Computed values

Tl2InSbS4 (I-42m) by DFT-PBE → atomic volume 30.2 Å3/atom
TaVS5 (I4mm), at 2 GPa by DFT-PBEsol → atomic volume 29.9 Å3/atom
PbSrSn2O6 (P-6m2) by PET-OMat-S (machine-learned potential) → atomic volume 15.8 Å3/atom
HfZrCl8 (P2) by PBE+D3(BJ) → atomic volume 27.7 Å3/atom